Calculated properties

HgZn2S3 [No. 43], Li_Hg defect, in the growth limit that most favours this defect; r2SCAN with HSE06 band edges (remark: further charges may be stable); formation energy with Fermi level in mid gap 0.05 eV
hexagonal GST-225, (10-10) surface, Te (out of SbTe2) termination above SbTe (out of SbTe2) and Ge2Te; r2SCAN+rVV10; surface energy 0.41 J/m2
Sr3AlSb3 [No. 64], (2 0 1) surface, Sr termination above Sb, Sr, Sb, Al, Sr, Sb and Sr; r2SCAN+rVV10; outer atoms move out from slab middle (Sr) -0.29 Å
BiSbS3 [No. 62], randomly mixed alloy; r2SCAN+rVV10; energy of formation -0.39 eV/atom
β-Sn [I41/amd], dilute Ir solute; r2SCAN meta-GGA (remark: it replaces Sn); heat of solution from its element 0.15 eV; change of volume -14.3 Å³ per solute atom
DyP5 [No. 11], (0 1 0) surface, P termination above P and P, from the bulk band edges; HSE06 hybrid DFT (remark: 4f levels left out); electron affinity 4.90 eV
Mg2NiO3 [No. 12], (1 3 1) surface, Mg2NiO3 termination above Mg2NiO3, from the bulk band edges; r2SCAN+U; ionization energy 5.13 eV
tantalum disilicide (TaSi2) [No. 139], (1 0 1) surface, Si termination above Ta; r2SCAN meta-GGA; outer atoms move out from slab middle (Si) -0.22 Å
cubic Sc2O3 [Ia-3], interstitial Mg; DD-RSH-CAM (remark: further charges may be stable); transition level above valence band (+2/+1) 5.79 eV; transition level below conduction band (+2/+1) 1.50 eV; transition level above valence band (+1/0) 6.16 eV; transition level below conduction band (+1/0) 1.13 eV
baddeleyite-type tantalum oxynitride, Ta_i defect; HSE06 hybrid DFT (remark: further charges may be stable); transition level above valence band (+2/+1) 2.26 eV; transition level below conduction band (+2/+1) 0.89 eV
Zn4Se3S [No. 215], Al_Zn defect, in the growth limit that most favours this defect; r2SCAN with HSE06 band edges; formation energy with Fermi level in mid gap -0.15 eV
wurtzite-derived Zn3WN4, self-localized hole; r2SCAN meta-GGA (remark: no self-trapped carrier was found); trapping energy 0.00 eV
MnAu4 [No. 87], (1 0 1) surface, Au termination above Au and Mn; r2SCAN meta-GGA; outer atoms move out from slab middle (Au) -0.14 Å
α-quartz silicon dioxide [No. 154], Cu_i defect; HSE06 hybrid DFT (remark: shallow levels aren't counted); highest stable charge 2 e
LuBiSn2O7 [No. 227], randomly mixed alloy; r2SCAN meta-GGA (remark: The cell didn't keep the structure that is given, since the atoms of one kind of site moved 0.22 Å together, so its values are those of a distorted form); volume 13.2 Å³/atom
Ge(SeO3)2 [No. 205], Va_O defect; HSE06 hybrid DFT; transition level above valence band (-1/-2) 4.75 eV; transition level below conduction band (-1/-2) 0.34 eV
Cd3ZnO4 [Pmn21], (010) surface, ending in Cd2O2 over CdZnO, from the bulk band edges; HSE06 hybrid DFT; electron affinity 5.08 eV
CdIn4As4Se [R3m], Mg on In's site, site 3a at 0 0 0.6, in the growth that favours it most; r2SCAN+rVV10 with HSE06 band edges; formation energy with Fermi level at valence band top (charge 0) 0.81 eV; formation energy with Fermi level at valence band top (charge -1) 0.86 eV
BaBi2B4O10 [No. 14], Bi_Ba defect; HSE06 hybrid DFT (remark: further charges may be stable); transition level above valence band (+1/0) 3.25 eV; transition level below conduction band (+1/0) 1.45 eV
Hf2SiAsTe2 [P-4m2]; r2SCAN+rVV10; layer strain when freed -0.2 %; layer spacing in the crystal 10.00 Å; shortest contact between layers 4.11 Å
PdSiSe3 [No. 12], (2 0 -1) surface, Se termination above Pd; r2SCAN+rVV10; tensile surface stress averaged over directions 0.1 N/m
RbHfF5 [Cmce], F vacancy, site 16g at 0.14 0.21 0.29, in the growth that favours it most; r2SCAN with HSE06 band edges; formation energy with Fermi level in mid gap -1.80 eV
Ta3P [P42/n], (110) surface, ending in Ta over 2 Ta; r2SCAN meta-GGA; outer atoms move out from slab middle (Ta) -0.21 Å
BiI2Cl [No. 12]; r2SCAN+rVV10; exfoliation energy 9.8 meV/Å²; exfoliation energy 57 meV/atom; exfoliation energy from a better stacking 10.2 meV/Å²